First-principles data

According to PET-OMat-S (machine-learned potential), CoCuInSb (Pmn21) has a volume of 18.1 Å³ per atom.
At the PET-MAD-S 1.6 (machine-learned potential) level, MoSeTe (Imm2) (Imm2 ordering, 55% unlike pairs) (remark: doubtful: it includes the strain energy of another functional's geometry) shows an energy relative to the C2/m order of -1.174 meV/atom.
At the B3LYP level, Cd3Se2Te (P3m1) (+1% biaxial strain in the (0001) plane) shows a calculated band gap of 1.16 eV.
According to r2SCAN, cubic perovskite cesium tin tribromide has a volume of 39.4 Å³ per atom.